Fr2MnI5Cl [I4mm] | LAK (remark: doubtful: it includes the strain energy of another functional's geometry) | mixing enthalpy with respect to Fm3̄m Fr₂MnCl₆ and Fm3̄m Fr₂MnI₆: 7.901 meV per atom